1. cubic TlLa<sub>3</sub>C in Pm-3m: r²SCAN optical reflectivity R at 450 nm 46 %, optical reflectivity R at 550 nm 48 %, optical reflectivity R at 633 nm 52 %, optical reflectivity R at 650 nm 52 %
2. Hf6CoAl2 in P-62m: r²SCAN optical reflectivity R at 450 nm 49 %, optical reflectivity R at 550 nm 50 %, optical reflectivity R at 633 nm 48 %, optical reflectivity R at 650 nm 48 %
3. cubic Ir<sub>3</sub>YB in Pm-3m: r²SCAN optical reflectivity R at 450 nm 53 %, optical reflectivity R at 550 nm 47 %, optical reflectivity R at 633 nm 43 %, optical reflectivity R at 650 nm 43 %
4. trigonal TaGa<sub>5</sub>La<sub>3</sub>O<sub>14</sub> in P321: r²SCAN optical reflectivity R at 450 nm 10 %, optical reflectivity R at 550 nm 8 %, optical reflectivity R at 633 nm 7 %, optical reflectivity R at 650 nm 8 %
5. LaMgCuSn2 in I-4m2: r²SCAN optical reflectivity R at 450 nm 51 %, optical reflectivity R at 550 nm 54 %, optical reflectivity R at 633 nm 52 %, optical reflectivity R at 650 nm 52 %
6. tetragonal Bi<sub>3</sub>SnZnLa<sub>2</sub> in P-4m2: r2SCAN+rVV10 optical reflectivity R at 450 nm 50 %, optical reflectivity R at 550 nm 47 %, optical reflectivity R at 633 nm 43 %, optical reflectivity R at 650 nm 42 %
7. rhombohedral PtPd<sub>6</sub>Si in R-3: r²SCAN optical reflectivity R at 450 nm 51 %, optical reflectivity R at 550 nm 59 %, optical reflectivity R at 633 nm 63 %, optical reflectivity R at 650 nm 63 %
8. monoclinic Pt<sub>5</sub>La<sub>7</sub> in C2/m: r²SCAN optical reflectivity R at 450 nm 29 %, optical reflectivity R at 550 nm 55 %, optical reflectivity R at 633 nm 59 %, optical reflectivity R at 650 nm 60 %
9. hexagonal AlSc<sub>4</sub>N<sub>2</sub>S in P-6m2: r²SCAN optical reflectivity R at 450 nm 38 %, optical reflectivity R at 550 nm 41 %, optical reflectivity R at 633 nm 39 %, optical reflectivity R at 650 nm 39 %
10. Y6Bi3SbSe2 in C2/m: r2SCAN+rVV10 optical reflectivity R at 450 nm 39 %, optical reflectivity R at 550 nm 35 %, optical reflectivity R at 633 nm 35 %, optical reflectivity R at 650 nm 34 %
11. monoclinic Al<sub>3</sub>Ag<sub>2</sub>Sr<sub>2</sub> in C2/m: r²SCAN optical reflectivity R at 450 nm 54 %, optical reflectivity R at 550 nm 55 %, optical reflectivity R at 633 nm 58 %, optical reflectivity R at 650 nm 58 %
12. tetragonal AuPtNbTa in P4mm: r²SCAN optical reflectivity R at 450 nm 51 %, optical reflectivity R at 550 nm 55 %, optical reflectivity R at 633 nm 52 %, optical reflectivity R at 650 nm 52 %
13. Sr3Zn4Ga2 in C2/m: r²SCAN optical reflectivity R at 450 nm 33 %, optical reflectivity R at 550 nm 60 %, optical reflectivity R at 633 nm 71 %, optical reflectivity R at 650 nm 72 %
14. orthorhombic BiSn<sub>4</sub>Ba in Immm: r²SCAN optical reflectivity R at 450 nm 71 %, optical reflectivity R at 550 nm 69 %, optical reflectivity R at 633 nm 69 %, optical reflectivity R at 650 nm 69 %
15. monoclinic Ir<sub>3</sub>MgP<sub>2</sub> in C2/m: r²SCAN optical reflectivity R at 450 nm 44 %, optical reflectivity R at 550 nm 46 %, optical reflectivity R at 633 nm 49 %, optical reflectivity R at 650 nm 49 %
16. orthorhombic Eu in Cmme: r²SCAN optical reflectivity R at 450 nm 51 %, optical reflectivity R at 550 nm 59 %, optical reflectivity R at 633 nm 58 %, optical reflectivity R at 650 nm 58 %
17. tetragonal GaZn<sub>3</sub>Cu<sub>4</sub> in P4/mmm: r²SCAN optical reflectivity R at 450 nm 57 %, optical reflectivity R at 550 nm 52 %, optical reflectivity R at 633 nm 48 %, optical reflectivity R at 650 nm 58 %
18. cubic WV<sub>4</sub>Zr in F-43m: r²SCAN optical reflectivity R at 450 nm 61 %, optical reflectivity R at 550 nm 65 %, optical reflectivity R at 633 nm 63 %, optical reflectivity R at 650 nm 63 %
19. rhombohedral Ni<sub>9</sub>Ta<sub>2</sub>La in R-3m: r²SCAN optical reflectivity R at 450 nm 61 %, optical reflectivity R at 550 nm 67 %, optical reflectivity R at 633 nm 67 %, optical reflectivity R at 650 nm 68 %
20. CaMgPd2Ga2 in P-3m1: r²SCAN optical reflectivity R at 450 nm 42 %, optical reflectivity R at 550 nm 77 %, optical reflectivity R at 633 nm 79 %, optical reflectivity R at 650 nm 79 %
21. orthorhombic Ru<sub>5</sub>VNb<sub>2</sub> in Pbam: r²SCAN optical reflectivity R at 450 nm 63 %, optical reflectivity R at 550 nm 61 %, optical reflectivity R at 633 nm 60 %, optical reflectivity R at 650 nm 59 %
22. YAg6Si2 in P4/mmm: r²SCAN optical reflectivity R at 450 nm 51 %, optical reflectivity R at 550 nm 53 %, optical reflectivity R at 633 nm 63 %, optical reflectivity R at 650 nm 65 %
23. LiRh3Si2 in P-3m1: r²SCAN optical reflectivity R at 450 nm 44 %, optical reflectivity R at 550 nm 44 %, optical reflectivity R at 633 nm 45 %, optical reflectivity R at 650 nm 45 %
24. TiTaGaN in P-6m2: r²SCAN optical reflectivity R at 450 nm 56 %, optical reflectivity R at 550 nm 51 %, optical reflectivity R at 633 nm 50 %, optical reflectivity R at 650 nm 51 %
25. tetragonal BiSc<sub>4</sub>Sb<sub>3</sub> in I4/mmm: r2SCAN+rVV10 optical reflectivity R at 450 nm 45 %, optical reflectivity R at 550 nm 44 %, optical reflectivity R at 633 nm 45 %, optical reflectivity R at 650 nm 45 %
26. Mg4In2Ga in Cmcm: r²SCAN optical reflectivity R at 450 nm 80 %, optical reflectivity R at 550 nm 77 %, optical reflectivity R at 633 nm 77 %, optical reflectivity R at 650 nm 77 %
27. Ta2RuPt in I4/mmm: r²SCAN optical reflectivity R at 450 nm 59 %, optical reflectivity R at 550 nm 55 %, optical reflectivity R at 633 nm 51 %, optical reflectivity R at 650 nm 50 %
28. rhombohedral Ag<sub>2</sub>Mg<sub>7</sub>La<sub>3</sub> in R-3m: r²SCAN optical reflectivity R at 450 nm 57 %, optical reflectivity R at 550 nm 66 %, optical reflectivity R at 633 nm 68 %, optical reflectivity R at 650 nm 68 %
29. orthorhombic In<sub>2</sub>CuSc in Cmcm: r²SCAN optical reflectivity R at 450 nm 50 %, optical reflectivity R at 550 nm 52 %, optical reflectivity R at 633 nm 54 %, optical reflectivity R at 650 nm 54 %
30. orthorhombic ZnPtY<sub>2</sub> in Amm2: r²SCAN optical reflectivity R at 450 nm 43 %, optical reflectivity R at 550 nm 57 %, optical reflectivity R at 633 nm 63 %, optical reflectivity R at 650 nm 64 %
31. cubic GaFe<sub>4</sub>Y in F-43m: r²SCAN optical reflectivity R at 450 nm 51 %, optical reflectivity R at 550 nm 58 %, optical reflectivity R at 633 nm 52 %, optical reflectivity R at 650 nm 51 %
32. hexagonal Rh<sub>2</sub>Te in P-62m: r²SCAN optical reflectivity R at 450 nm 54 %, optical reflectivity R at 550 nm 51 %, optical reflectivity R at 633 nm 53 %, optical reflectivity R at 650 nm 55 %